Computed values

* trigonal SmH₃, p-type conduction: DFT-HSE06 Seebeck coefficient at 900 K (doping 1e+18 per cm³) 127 μV/K, Seebeck coefficient at 900 K (doping 1e+19 per cm³) 274 μV/K, Seebeck coefficient at 900 K (doping 1e+20 per cm³) 125 μV/K